First-principles data

| formula | space group | functional | result |
|---|---|---|---|
| Ag4In3Sn | Pmm2 | r2SCAN | elastic stiffness C44 18.3 GPa; elastic stiffness C55 7.0 GPa; elastic stiffness C66 25.9 GPa |
| YAgS2 | Pnma | r2SCAN | Ag-site Vzz -11.2 ×10²¹ V/m²; asymmetry parameter η of the Ag EFG tensor 0.37; Y-site Vzz -1.38 ×10²¹ V/m²; asymmetry parameter η of the Y EFG tensor 0.52 |
| C13H21NO4S | C2 | r2SCAN+rVV10 | electron DOS mass mde 1.7 m₀; Nc at 300 K 5.6e+19 cm⁻³; splitting between the lowest and second-lowest conduction bands 0.52 eV; effective mass (holes) 26 m₀; mdh* 16 m₀; NV (300 K) 1.7e+21 cm⁻³ |
| PdN2Se | Cmcm | r2SCAN+rVV10 | Re εr at 633 nm wavelength 0.17; Im(ε) at 633 nm 6.2 |
| LiCo2O4 | C2/c | r2SCAN+U | bulk modulus 162 GPa |
| Cs2MoCl4F2 | C2/m | r2SCAN+U+rVV10 | ΔHf -2.17 eV/atom |
| C16H14CoN8 | P2_1/c | r2SCAN+rVV10 | m(Co) 2.58 μB |
| C5H8N2O2 | Pnma | r2SCAN+rVV10 | average atomic basin volume of carbon from Bader analysis 9.2 Å3; average atomic basin volume of hydrogen from Bader analysis 4.8 Å3; average atomic basin volume of oxygen from Bader analysis 18.8 Å3; average atomic basin volume of nitrogen from Bader analysis 12.2 Å3 |
| C4H12AlF5N10 | Fdd2 | r2SCAN+rVV10 | nearest-neighbour bond length d(N–H) 1.02 Å; nearest-neighbour bond length d(C–N) 1.31 Å; nearest-neighbour bond length d(H–F) 1.61 Å; nearest-neighbour bond length d(Al–F) 1.79 Å |
| Fe3Zn4 | I4/mmm | r2SCAN | ΔHf 0.01 eV/atom |
| NiPd2Zn4 | I4/mmm | r2SCAN | 450 nm reflectance 49 %; 550 nm reflectance 65 %; 633 nm reflectance 68 %; 650 nm reflectance 69 % |
| HfRuSi | P-62m | r2SCAN | mean atoms-in-molecules (AIM) charge on Hf 1.68 e; mean atoms-in-molecules (AIM) charge on Ru -0.99 e; mean atoms-in-molecules (AIM) charge on Si -0.70 e |
| Ba8PtAgAu2 | P2/m | r2SCAN | N(EF) including spin-orbit coupling 0.78 per eV per atom |
| rock-salt erbium phosphide | - | r2SCAN | Drude plasma energy ħΩ_p 2.05 eV; Fermi-surface rms average of vF 6.68 ×10⁵ m/s; ρλ 79.9 ×10⁻¹⁶ Ω m² |
| KAc2IrO6(O2) | P2/m | r2SCAN | total magnetic moment per atom 0.00 μ_B/atom |
| Li4CuWO6 | C2 | r2SCAN+U | magnetization 0.11 T |
| BaAu2GaSn | P4/nmm | r2SCAN | volume-specific absorption cross-section σ_abs/V of a small sphere in H₂O (400–700 nm) 23 μm²/μm³; volume-specific absorption cross-section σ_abs/V of a small sphere in H₂O (700–1350 nm) 6.1 μm²/μm³ |
| HgVS2 | Pmc2_1 | r2SCAN | nearest-neighbour bond length d(V–S) 2.35 Å; Hg–Hg nearest-neighbor distance 2.79 Å |
| Au2SeCl2 | P-1 | r2SCAN+rVV10 | Se-site Vzz 23.6 ×10²¹ V/m²; asymmetry parameter η of the Se EFG tensor 0.43 |
| RbKCdF4 | I4mm | r2SCAN | F 2p electron count per atom (filled states) 5.8; centroid of the occupied F 2p PDOS (E_VBM = 0) -1.73 eV |
| MnAu5Zn6 | Immm | r2SCAN | Mn 3d electron count per atom (filled states) 5.6; mean energy of the filled manganese 3d states measured from the Fermi level -3.51 eV; Au 5d electron count per atom (filled states) 9.8; mean energy of the filled gold 5d states measured from the Fermi level -5.30 eV; Zn 3d electron count per atom (filled states) 10; mean energy of the filled zinc 3d states measured from the Fermi level -7.94 eV |
| CsYMgS3 | Cmcm | r2SCAN+rVV10 | electron DOS mass mde 2.2 m₀; Nc at 300 K 8.3e+19 cm⁻³; splitting between the lowest and second-lowest conduction bands 0.28 eV; effective mass (holes) 3.1 m₀; mdh* 6.6 m₀; NV (300 K) 4.2e+20 cm⁻³ |
| YCo4Zn | F-43m | r2SCAN | Y-site Vzz 0.00 ×10²¹ V/m²; Co-site Vzz -3.02 ×10²¹ V/m²; asymmetry parameter η of the Co EFG tensor 0.00; magnitude of e²qQ/h at the Co site 30.7 MHz; highest nuclear quadrupole resonance frequency of cobalt 6.58 MHz; Zn-site Vzz 0.00 ×10²¹ V/m² |
| Y2Ir2Ga3 | C2/m | r2SCAN | L* 74; CIELAB a* 2; CIELAB b* 5; C*ab 5 |